## monoclinic Au-Cu-Sn compound AuCu3Sn4 (P2/m), ε_biax = +1.5% in the (001) plane, all other strains zero
DFT-PBEsol results
DOS within ~0.2 eV of E_F: 0.336 states/eV per atom
direction-averaged in-plane stress σ_ip (positive for tension): 2.799 GPa

## hexagonal NbWTe4 (niobium tungsten telluride) (P-6m2)
rev-vdW-DF2 results
DOS within ~0.2 eV of E_F: 0.594 states/eV per atom

## hexagonal Ti-Nb compound Ti9Nb (P-6m2)
DFT-r2SCAN results
DOS within ~0.2 eV of E_F: 1.081 states/eV per atom

## tetragonal yttrium nickel borocarbide (I4/mmm), ε_biax = +2% in the (001) plane, all other strains zero
DFT-PBE results
DOS within ~0.2 eV of E_F: 0.493 states/eV per atom
E(ε) − E(0): 10.43 meV atom⁻¹
direction-averaged in-plane stress σ_ip (positive for tension): 7.417 GPa

## orthorhombic PtCoSi2 (platinum cobalt silicide) (Pmc2_1), uniaxial strain ε = -1.2% along [100]
DFT-PBE results
DOS within ~0.2 eV of E_F: 0.261 states/eV per atom
E(ε) − E(0): 0.931 meV atom⁻¹
axial stress under uniaxial loading (tensile positive): -1.406 GPa

## MoN (P63/mmc), -0.8% biaxial strain in the (0001) plane
TPSS results
DOS within ~0.2 eV of E_F: 0.358 states/eV per atom

## rhombohedral Ti-Mo compound TiMo (R-3m)
LAK results
DOS within ~0.2 eV of E_F: 1.058 states/eV per atom
mean Fermi speed: 4.412 10⁵ m/s

## Cu3Au-type PdAu3, uniaxial strain ε = +1.5% along [001]
WC results
remark: doubtful
DOS within ~0.2 eV of E_F: 0.319 states/eV per atom

## rock-salt SnP (Fm-3m)
DFT-r2SCAN results
DOS within ~0.2 eV of E_F: 0.309 states/eV per atom
mean Fermi speed: 14.19 10⁵ m/s

## LiNb2O5 (Cmmm), +2.25% uniaxial strain along [010]
optB88-vdW results
DOS within ~0.2 eV of E_F: 0.232 states/eV per atom
E(ε) − E(0): 5.201 meV atom⁻¹
axial stress under uniaxial loading (tensile positive): 5.286 GPa

## Ba3Al2Si2 (Immm), -1% biaxial strain in the (001) plane
DFT (LDA) results
DOS within ~0.2 eV of E_F: 0.500 states/eV per atom

## hexagonal molybdenum monophosphide
rSCAN results
DOS within ~0.2 eV of E_F: 0.361 states/eV per atom
mean Fermi speed: 6.604 10⁵ m/s

## hexagonal Mo1 Nb1 Se2 Te2 (P-6m2)
DFT-r2SCAN results
remark: doubtful: the average over energy may be far from the value at the Fermi level itself, and can even change the other way
DOS within ~0.2 eV of E_F: 0.793 states/eV per atom

## MoGeSi (I4mm), +4.5% uniaxial strain along [110], other dimensions held
DFT-PBE results
remark: doubtful
DOS within ~0.2 eV of E_F: 0.135 states/eV per atom

## tetragonal CaAu2Si2 (calcium gold silicide) (I4/mmm), at 6 gigapascals
DFT (LDA) results
DOS within ~0.2 eV of E_F: 0.259 states/eV per atom

## Li2AuSb (F-43m), +2.4% uniaxial strain along [111]
DFT-PBEsol results
DOS within ~0.2 eV of E_F: 0.085 states/eV per atom
E(ε) − E(0): 3.244 meV atom⁻¹
axial stress under uniaxial loading (tensile positive): 2.585 GPa

## trigonal Mo1 S2 Se2 V1 (P3m1), (0001)-plane biaxial strain: +1.5%
PBE+D3(BJ) results
remark: doubtful: the average over energy may be far from the value at the Fermi level itself, and can even change the other way
DOS within ~0.2 eV of E_F: 0.292 states/eV per atom
spin polarization ratio near the Fermi energy: -48.61 %

## diamond cubic elemental tin, (001)-plane biaxial strain: +0.5%
DFT-PBEsol results
DOS within ~0.2 eV of E_F: 0.066 states/eV per atom
E(ε) − E(0): 0.191 meV atom⁻¹
direction-averaged in-plane stress σ_ip (positive for tension): 0.296 GPa

## hexagonal nickel monoantimonide, relaxed from P63/mmc
DFT-PBE results
DOS within ~0.2 eV of E_F: 0.539 states/eV per atom
mean Fermi speed: 5.950 10⁵ m/s

## Ag5CuSn2 (Pmm2)
DFT-r2SCAN results
DOS within ~0.2 eV of E_F: 0.276 states/eV per atom

## Al1 As1 Cu1 I1, sheet, in-plane ε_xx = ε_yy = +2.4%
PBE+D3(BJ) results
DOS within ~0.2 eV of E_F: 0.716 states/eV per atom
E(ε) − E(0): 8.902 meV atom⁻¹
average in-plane stress (tensile positive): 0.749 N/m

## WCrP2Cl2 (P-6m2), at 1.5 GPa
rev-vdW-DF2 results
DOS within ~0.2 eV of E_F: 0.821 states/eV per atom

## tetragonal ordered Ta2.5Nb0.5Sb (P-4m2)
DFT-PBE results
DOS within ~0.2 eV of E_F: 0.380 states/eV per atom

## cubic Pr-Pt-In compound PrPt4In (F-43m), ε_biax = +1.5% in the (001) plane, all other strains zero
DFT-PBEsol results
DOS within ~0.2 eV of E_F: 1.755 states/eV per atom
spin polarization ratio near the Fermi energy: 72.63 %
maximum site-projected spin moment: 1.856 μ_B
E(ε) − E(0): 9.353 meV atom⁻¹
direction-averaged in-plane stress σ_ip (positive for tension): 5.351 GPa

## orthorhombic C1 N3 Nb2 Ti2 (Cmmm)
TPSS results
DOS within ~0.2 eV of E_F: 0.403 states/eV per atom

## chromium diselenide, sheet
DFT-PBE results
DOS within ~0.2 eV of E_F: 0.780 states/eV per atom
spin polarization ratio near the Fermi energy: 85.31 %
maximum site-projected spin moment: 2.355 μ_B

## MoNi3 (Pmmn), on the lattice of NbNi3
revTPSS results
DOS within ~0.2 eV of E_F: 0.843 states/eV per atom

## rhombohedral Au1 Ga1 Se1 Te1 (R3m)
AM05 results
DOS within ~0.2 eV of E_F: 0.178 states/eV per atom
mean Fermi speed: 3.443 10⁵ m/s

## trigonal B1 P2 Sb1 (P-3m1)
rev-vdW-DF2 results
DOS within ~0.2 eV of E_F: 0.278 states/eV per atom

## hexagonal Ge2 Ni6 P1 (P-62m), at 4 gigapascals
DFT-PBE results
DOS within ~0.2 eV of E_F: 0.219 states/eV per atom

## rhombohedral CuZn2GaSe4 (copper zinc gallium selenide) (R3m), (0001)-plane biaxial strain: -1%
DFT (LDA) results
DOS within ~0.2 eV of E_F: 0.197 states/eV per atom
E(ε) − E(0): 1.794 meV atom⁻¹
direction-averaged in-plane stress σ_ip (positive for tension): -1.326 GPa

## cubic nickel monoselenide (Fm-3m), (001)-plane biaxial strain: +0.5%
DFT-PBEsol results
DOS within ~0.2 eV of E_F: 0.729 states/eV per atom
mean Fermi speed: 7.026 10⁵ m/s
E(ε) − E(0): 0.577 meV atom⁻¹
direction-averaged in-plane stress σ_ip (positive for tension): 1.393 GPa